First-principles data

hole-induced peroxide defect in amorphous InGaZnO4 (self-trapped holes, net charge +2), localized within a few Å of an O site at the valence band maximum, originally coordinated by one Ga (1.87 Å) and two Zn (1.94, 2.07 Å); HSE06 (relaxed in HSE06) (remark: a learned potential made the glass; not checked against measurements, and a related check on crystals missed; one site in one model); effective Hubbard correlation energy U of the defect -0.83 eV